{"formula": "Be2Si3CN4", "sg": "P-4m2", "xc": "r²SCAN with the gap of HSE06, with independent particles", "maximum principal long-wavelength index of refraction": 2.14, "effective single-oscillator energy [eV]": 10.4}